{"compound": "rhombohedral Mo₂Ru₄CuAl", "space_group": "R-3m", "system": "(11-20) surface, 8.5 Å film", "method": "PBEsol", "N(E) within ~0.2 eV of EF [states/eV per atom]": 0.682}
{"compound": "orthorhombic Rb₄Al₃In₃", "space_group": "Imm2", "method": "PBEsol", "heat of formation [eV atom⁻¹]": -0.01}
{"compound": "monoclinic La₄Pd₃PtSi₄", "space_group": "C2", "method": "MACE-MPA-0 (machine-learned potential)", "cell volume per atom [Å³/atom]": 22.7}
{"compound": "monoclinic GeSiCSn", "space_group": "Cm", "system": "substitutional In on the Ge site (InGe) (site 1 of 3), 1 in 6", "method": "r²SCAN", "a [Å]": 18.90, "length of lattice vector b [Å]": 3.724, "c lattice constant [Å]": 6.578, "mean distance between the dopant and its 4 nearest neighbours [Å]": 2.555, "relative change in mean atomic volume [%]": 2.018}
{"compound": "orthorhombic CrSbS₃", "space_group": "Pnma", "system": "(001) surface, 18.8 Å film", "method": "LDA", "net magnetic moment μ [Bohr magnetons per atom]": 0.60}
{"compound": "orthorhombic SrO₂", "space_group": "Cmcm", "system": "substitutional Y on the Sr site (YSr), 1 in 12", "method": "HSE06", "remark": "doubtful: it includes the strain energy of another functional's geometry", "ΔE_sub [eV]": -1.80}
{"compound": "hexagonal Ni₂SnSb", "space_group": "P-6m2", "system": "(11-20) surface, 9.8 Å film", "method": "r²SCAN", "N(E) within ~0.2 eV of EF [states/eV per atom]": 0.589}
{"compound": "rhombohedral RbBrF₆", "space_group": "R-3m", "method": "HSE06", "cell volume per atom [Å³/atom]": 17.3}
{"compound": "trigonal Ta₂TiC₃", "space_group": "P-3m1", "system": "substitutional N on the C site (NC) (site 4 of 4), 1 in 24", "method": "HSE12", "N(E) within ~0.4 eV of EF [states/eV per atom]": 0.213}
{"compound": "Rb₂YScS₄", "system": "(11-20)-oriented slab, about 8 Å thick", "method": "PBEsol", "calculated lowest direct bandgap [eV]": 2.135}
{"compound": "tetragonal RuPtNiAl₃", "space_group": "P4mm", "method": "PBEsol", "remark": "without LO-TO splitting", "highest phonon wavenumber at q = 0 (without LO–TO splitting) [cm-1]": 408}
{"compound": "orthorhombic Sc₃GeS₂", "space_group": "Immm", "system": "(001) surface, 22.3 Å film", "method": "PBEsol", "N(E) within ~0.2 eV of EF [states/eV per atom]": 0.348}